r2SCAN meta-GGA gives C49-titanium disilicide (T/K = 300) a frequency below which heat is carried (50%) of 195 cm-1 and a frequency below which heat is carried (90%) of 298 cm-1. r2SCAN meta-GGA predicts that NdPdP [P63/mmc] has an energy of formation of -1.4 eV per atom. r2SCAN meta-GGA predicts that Ba3Sc2TeO9 [P63mc, No. 186] has a rms displacement along one axis at 0 K (Ba) of 0.038 Å, a rms displacement along one axis at 0 K (Sc) of 0.039 Å, a rms displacement along one axis at 0 K (Te) of 0.029 Å and a rms displacement along one axis at 0 K (O) of 0.062 Å. r2SCAN + spin-orbit coupling gives holes in AuSnAs [C2] (remark: The undoped crystal's own electrons and holes change the coefficient by 10 μV/K or more up to 10¹⁹ per cm³ at 300 K, up to 10²⁰ at 600 K and up to 10²⁰ at 900 K, and the second set's often at heavier doping and lower temperature too. Those values, of which some even have their sign reversed, hang on the gap, and on giving electrons and holes the same relaxation time. r2SCAN usually makes a gap too narrow. HSE06 gives these bands a gap of 0.14 eV) a Seebeck coefficient at 900 K (doping 1e+18 per cm³) of -31 μV/K, a Seebeck coefficient at 900 K (doping 1e+19 per cm³) of -15 μV/K, a Seebeck coefficient at 900 K (doping 1e+20 per cm³) of 107 μV/K and a Seebeck coefficient at 900 K (doping 1e+21 per cm³) of 100 μV/K. HSE06 + spin-orbit coupling gives electrons in AlVO4 [I-4] a Seebeck coefficient at 900 K (doping 1e+18 per cm³) of -849 μV/K, a Seebeck coefficient at 900 K (doping 1e+19 per cm³) of -651 μV/K, a Seebeck coefficient at 900 K (doping 1e+20 per cm³) of -452 μV/K and a Seebeck coefficient at 900 K (doping 1e+21 per cm³) of -253 μV/K. r2SCAN+U and HSE06 predicts that Sr3Cr2HfO9 [C2, No. 5] (remark: signs depend on the cell's orientation) has a piezoelectric strain coefficient (d14) of 2.4 pC/N, a piezoelectric strain coefficient (d16) of -3.0 pC/N, a piezoelectric strain coefficient (d21) of 0.0 pC/N, a piezoelectric strain coefficient (d22) of -3.7 pC/N, a piezoelectric strain coefficient (d23) of 1.0 pC/N and a piezoelectric strain coefficient (d25) of 2.7 pC/N. r2SCAN meta-GGA predicts that orthorhombic perovskite SmRhO3 (T/K = 300) has a lattice thermal conductivity within one 100 nm grain (a) of 5.8 W/(m K), a lattice thermal conductivity within one 100 nm grain (b) of 5.0 W/(m K) and a lattice thermal conductivity within one 100 nm grain (c) of 4.7 W/(m K). r2SCAN meta-GGA predicts that AsPO5 [C2/c, No. 15] has an electron Frohlich coupling of 2.26, an electron polaron binding of 195 meV, an electron polaron mass of 1.2 m_e, a hole Frohlich coupling of 4.76, a hole polaron binding of 426 meV and a hole polaron mass of 15 m_e. r2SCAN meta-GGA gives cesium neodymium tetraphosphate (CsNdP4O12) [P21, No. 4] an elastic constant (C44) of 34.9 GPa, an elastic constant (C55) of 26.0 GPa, an elastic constant (C66) of 29.0 GPa, an elastic constant (C15) of 2.6 GPa, an elastic constant (C25) of 9.1 GPa and an elastic constant (C35) of -1.4 GPa. r2SCAN+rVV10 gives Ho2MgSe4 spinel (remark: without LO-TO splitting) a top optical phonon of 261 cm⁻¹. r2SCAN meta-GGA predicts that Sr2Ge [Fm-3m] has an electronic permittivity of 9.62, an ionic permittivity of 6.60, a refractive index of 3.10, a birefringence of 0.000, a reflectance below the gap of 0.263 and an electronic polarisability of 19.8 Å³ per formula unit. r2SCAN meta-GGA gives YZn3Si [I4mm] a plasma energy of 4.2 eV, a root mean square Fermi speed of 0.80 ×10⁶ m/s, a states of both spins at Fermi level of 0.18 per eV per atom, an electron phonon coupling lambda of 0.20, a transport electron phonon coupling of 0.22 and a phonon energy below which half of the transport coupling lies of 15 meV. r2SCAN+U predicts that Al4Cr2O9 [P-3c1, No. 165] (remark: without LO-TO splitting) has a top optical phonon of 816 cm⁻¹. r2SCAN meta-GGA gives sulvanite-type copper tantalum selenide [P-43m, No. 215] a rms displacement along one axis at 0 K (Cu) of 0.050 Å, a rms displacement along one axis at 0 K (Ta) of 0.030 Å and a rms displacement along one axis at 0 K (Se) of 0.042 Å. HSE06 + spin-orbit coupling gives free holes in BaMg(SeO4)2 [R-3, No. 148] (remark: The holes are so heavy that they may hop rather than move in bands, which the calculation assumes) a Seebeck coefficient at 600 K (doping 1e+18 per cm³) of 839 μV/K, a Seebeck coefficient at 600 K (doping 1e+19 per cm³) of 641 μV/K, a Seebeck coefficient at 600 K (doping 1e+20 per cm³) of 443 μV/K and a Seebeck coefficient at 600 K (doping 1e+21 per cm³) of 250 μV/K. r2SCAN meta-GGA predicts that BaNb4O6 [P4/mmm, No. 123] has a rms displacement along one axis at 0 K (Ba) of 0.036 Å, a rms displacement along one axis at 0 K (Nb) of 0.031 Å and a rms displacement along one axis at 0 K (O) of 0.054 Å. r2SCAN+U and HSE06 predicts that CoGaCrO4 [P4122, No. 91] (remark: signs depend on the cell's orientation) has a piezoelectric stress coefficient (e14) of 0.00 C/m². r2SCAN+U and HSE06 gives Zn2Al3CrO8 [R-3m, No. 166] a highest polar longitudinal frequency of 816 cm-1. r2SCAN+rVV10 gives BaAs2P [C2/m, No. 12] a rms displacement at 298 K (P, a) of 0.100 Å, a rms displacement at 298 K (P, b) of 0.103 Å and a rms displacement at 298 K (P, c) of 0.102 Å. HSE06 hybrid DFT gives Zr3O3N2 [Cmcm, No. 63] an electronic permittivity of 4.98, a refractive index of 2.23, a birefringence of 0.210, a reflectance below the gap of 0.145 and an electronic polarisability of 15.6 Å³ per formula unit. r2SCAN meta-GGA gives Ba2Sc2O5 [Ima2, No. 46] (remark: signs depend on the cell's orientation) a second-harmonic coefficient (d33) of 3.05 pm/V, a second-harmonic coefficient (d31) of -2.17 pm/V and a second-harmonic coefficient (d32) of -1.89 pm/V. r2SCAN meta-GGA predicts that Ca3C3Se [P1, No. 1] (T/K = 300) has a lattice thermal conductivity within one 100 nm grain (a) of 2.6 W/(m K), a lattice thermal conductivity within one 100 nm grain (b) of 2.2 W/(m K) and a lattice thermal conductivity within one 100 nm grain (c) of 2.3 W/(m K). PBEsol + spin-orbit coupling predicts that HfSb [P213] has a phonon energy below which half of the resistivity at 77 K lies of 13 meV. r2SCAN meta-GGA gives CaZn2TeO6 [R3, No. 146] a rms displacement at 298 K (Ca, c) of 0.086 Å, a rms displacement at 298 K (Ca, perpendicular to c) of 0.079 Å, a rms displacement at 298 K (Zn, c) of 0.116 Å, a rms displacement at 298 K (Zn, perpendicular to c) of 0.088 Å, a rms displacement at 298 K (Te, c) of 0.063 Å and a rms displacement at 298 K (Te, perpendicular to c) of 0.061 Å.